Calculated properties

Cu3AsSe2S2 in C2 by r2SCAN => nearest neighbours (Cu–S) 2.25 Å, nearest neighbours (As–S) 2.30 Å, nearest neighbours (Cu–Se) 2.39 Å
ZnC4N6 in Pnma by r2SCAN+rVV10 => nearest neighbours (C–N) 1.16 Å, nearest neighbours (Zn–N) 1.92 Å
PbCu2O2 in C2/c by r2SCAN => nearest neighbours (Cu–O) 1.84 Å, nearest neighbours (Pb–O) 2.27 Å
CaNiPd3O8 in R-3m by r2SCAN+U => nearest neighbours (Pd–O) 2.01 Å, nearest neighbours (Ni–O) 2.09 Å, nearest neighbours (Ca–O) 2.39 Å